Computed values

Σ13 (320)[001] symmetric tilt grain boundary in fluorite NiSi2 / r²SCAN / shortest Ni-Ni distance 2.43 Å / shortest Ni-Si distance 2.22 Å / shortest Si-Si distance 2.36 Å